1. bare α-Al2O3(1-102), surface Al atom (bonded to 5 O; 0.4 Å below the surface's top heavy atom; one of 10 alike): r²SCAN ΔSCF on r²SCAN+rVV10 geometries (remark: its calibration, in a metal, may not carry over) Al 2p3/2 binding energy (referenced to the vacuum level, calibrated to one measured line) 79.54 eV